When the etch step (*Ge)(*GeH)2Ge(OH) + HF(g) → (*GeH)2GeF(OH) + *GeH (HF breaking the Ge-Ge back bond) on Ge(110):H (1 H per top Ge) (periodic slab with a lateral area of 1.36 nm²) is calculated with HSE06-D3(BJ)//r2SCAN+rVV10 (remark: r2SCAN+rVV10 missed its lab check on barriers), the ΔE‡ relative to the adsorbed reactants is 2.00 eV, the barrier height relative to the separated reactants is 1.47 eV and the reverse barrier is 1.31 eV.
We ran RPBE//r2SCAN+rVV10 on the etch step (*O)2Si(OH)2 + HF(g) → (*O)SiF(OH)2 + *OH (HF breaking the Si-O back bond, with a neighbouring group of the surface as the proton's relay) on amorphous SiO₂ (4.1 OH/nm²) (starting geometry around one Si atom: Si-O bonds of 1.60, 1.63, 1.64 and 1.64 Å, in a cell of 1.45 nm²) (remark: r2SCAN+rVV10 missed its lab check on barriers; one patch of a glass that a learned potential made; one site of one small amorphous model; the surface is metastable, as it has a lower form) and found that its intrinsic barrier from the adsorbed state is 2.28 eV.